Calculated properties

Calculations on Sn4SSe2Te [Pm] with r2SCAN+rVV10 yield a heat of formation of -0.43 eV atom⁻¹.
With PBE+D3, we obtain for Cd₄ZnSe₅ [No. 44] a heat of formation of -0.66 eV atom⁻¹.